Computed values

Within optB88-vdW, Ba4Zn (I4/m) is found to have a calculated band gap E$_g$ of 0.00 eV.
The (010) surface of Ag2SnSe2Te (Cmc21) (11.3 Å film) was studied in r2SCAN meta-GGA, where its VBM depth below vacuum equals 5.46 eV.
4H-Ag (P63/mmc) was studied in MS1, where its D(E) averaged from about 0.4 eV below to about 0.4 eV above E$_F$ equals 0.280 states/eV per atom.
Within DFT (PBEsol), orthorhombic C2 In1 Zn1 Zr4 (Amm2) is found to have a cell volume per atom of 17.3 Å3/atom.
Within r2SCAN-L, the monoclinic Ag2 La2 O5 (100) surface (C2/m) (18.4 Å film) is found to have a vacuum work function of 4.69 eV.
tetragonal Bi1 K2 Mg4 Rb2 Sb3 (I4mm) was studied in DFT (PBEsol), where its heat of formation equals -0.56 eV atom⁻¹.
Within r2SCAN meta-GGA, the Sb$_\text{Te}$ defect in tetragonal ordered HgS$_{0.5}$Te$_{0.5}$ (P-4m2) (1 in 8) is found to have a ΔE$_{sub}$ of 1.03 eV.
Within HSE06+D3, an isolated sheet of monoclinic Hf3 Pt1 Se8 (C2/m) (1 layer) is found to have a calculated band gap E$_g$ of 1.26 eV.
The neutral H$_\text{i}$ defect in cobalt yellow (K$_3$CoN$_6$O$_{12}$) (44-atom cell) was studied in r2SCAN meta-GGA, where its calculated widest DOS gap near the Fermi level E$_F$ equals 1.530 eV and its calculated gap between the highest occupied and lowest unoccupied levels equals 1.355 eV.
Within r2SCAN meta-GGA, tetragonal Ga3 La1 Zn1 (I-4m2) is found to have a cell volume per atom of 19.8 Å3/atom.
Within HSE06 hybrid DFT, tetragonal In1 O8 V2 Y1 (I-4m2) is found to have a cell volume per atom of 12.7 Å3/atom.
Hf3ZnO (Cmcm) was studied in DFT (PBEsol), where its bulk modulus B$_0$ equals 160 GPa.
Within r2SCAN+rVV10, monoclinic Ge2 Ni1 Zr2 (C2/m) is found to have a heat of formation of -0.88 eV atom⁻¹.
Within HSE06+D3(BJ), a sheet of ZrTeHI (R3m) (2 layers) is found to have an electron effective mass of 1.19 m_e.
triclinic Cd2 O1 Zr4 (P-1) was studied in r2SCAN meta-GGA, where its D(E) averaged from about 0.4 eV below to about 0.4 eV above E$_F$ equals 0.755 states/eV per atom.
Within r2SCAN+D3(BJ), the neutral V$_\text{Se}$ defect (site 1 of 5) in trigonal S5 Se5 Sn3 Zr2 (P3m1) (45-atom cell) is found to have a mean radial displacement of the defect's first coordination shell (positive outward) of 0.056 Å and a largest host-atom relaxation distance of 0.561 Å.
orthorhombic As2 Ca1 (Pnma) was studied in SevenNet-0 (machine-learned potential), where its cell volume per atom equals 23.5 Å3/atom.
Within HSE06 hybrid DFT, the neutral V$_\text{Si}$ defect in tetragonal ordered Sn$_{0.25}$Ge$_{0.25}$Si$_{0.5}$O$_2$ (P-4) (48-atom cell) is found to have a calculated gap between the highest occupied and lowest unoccupied levels of 2.290 eV, a net magnetic moment of the simulation cell (spin only) of 4 μ_B and a maximum site-projected spin moment of 0.960 μ_B.
Within DFT (PBEsol), the La$_\text{Ba}$ defect (next to 3 O) in monoclinic Ba6 Ir1 O2 (C2/m) (1 in 18) is found to have a ΔE$_{sub}$ of -0.59 eV.
The neutral Pt$_\text{Te}$ defect (site 2 of 2) in trigonal Pt3 S2 Se2 Te2 (P3m1) (36-atom cell, from the pure elements) was studied in SCAN (remark: doubtful: it includes the strain energy of another functional's geometry), where its E$_f$ equals 1.07 eV.
Within r2SCAN meta-GGA, Al8AsP3Sb4 (C2) is found to have a heat of formation of -0.45 eV atom⁻¹.
Within r2SCAN meta-GGA, the (100) surface of Ba2TaS2Se2 (I4/mmm) (11.9 Å film) is found to have a vacuum work function of 3.32 eV.
RbEuS2 (R-3m) was studied in PBEsol+SOC, where its D(E) averaged from about 0.2 eV below to about 0.2 eV above E$_F$ equals 1.037 states/eV per atom, its maximum site-projected spin moment equals 6.157 μ_B and its maximum magnitude of the site-projected orbital moment equals 0.849 μ_B.
Within HSE06 hybrid DFT, triclinic Mo1 Ta7 (P-1) is found to have a D(E) averaged from about 0.4 eV below to about 0.4 eV above E$_F$ of 0.970 states/eV per atom.